Simulation summary

* clean Co(0001) surface, surface Co atom (bonded to 9 Co, and to Ga of the adsorbate; level with the adsorbate-free surface's top heavy atom; one of 3 alike) beside reacted GaMe3 (split into CH3Ga (on Co) and 2 × CH3 (on Co)), adsorbed at a surface density of 1.19 × 10¹⁴ per cm²: PBEsol ΔSCF on r2SCAN+rVV10 geometries (remark: its lab check passed, but had no case like this; its calibration, in a metal, may not carry over; other products may be lower; about the mean of a spin-split line) core-level Co 2p3/2 binding energy (from the Fermi level, calibrated to one measured line) 778.20 eV